DFT results

DFT (r2SCAN) predicts that a sheet of SnBi2Se2Te2 in R3m (1 layer) (remark: doubtful) has an EA of 4.1 eV.
HSE06@PBE predicts that an isolated sheet of diantimony triselenide in Pnma (1-layer) has an EA of 4.1 eV. Measurements on Sb2Se3 (Pnma) find an electron affinity of 4.15 eV.
HSE06@PBE gives cristobalite-type germanium(IV) oxide (001) in P4$_1$2$_1$2 (11.0 Å thick layer) an EA of 5.8 eV.
DFT (LDA) gives antifluorite dilithium sulfide (111) (9.9 Å thick layer) an EA of 1.3 eV.
WC gives bismuth disulfide (001) in C2/m (13.2 Å thick layer) an EA of 3.8 eV.
DFT-PBEsol gives an isolated sheet of BiSbSe$_2$Te in R3m (2 monolayers) (remark: doubtful) an EA of 4.7 eV.
LAK gives an isolated sheet of ordered InTe$_{0.5}$Se$_{0.5}$ (remark: doubtful) an EA of 3.8 eV.
DFT-PBE gives ordered ZnS$_{0.5}$Te$_{0.5}$ (11-20) in R3m (6.2 Å thick layer) an EA of 3.7 eV.